bixbyite In2O3, manganese dopant on an indium site, charge +1, spin 3/2, on the In site with 6 O at a mean 2.18 Å, about S6 symmetry, nucleus: In with 6 O at 2.11 to 2.22 Å, 3.82 Å from the atom with the most spin, mean of 6 alike | r²SCAN on HSE06 geometries | quadrupole coupling eQVzz/h of ¹¹⁵In: -131 MHz | net spin on the atom (in its Voronoi cell): 0.001 electrons